DFT results

- NiGe₂ (space group Cmce), biaxial ε_∥ = +1%, (010) plane: r2SCAN meta-GGA calculated band gap 0.00 eV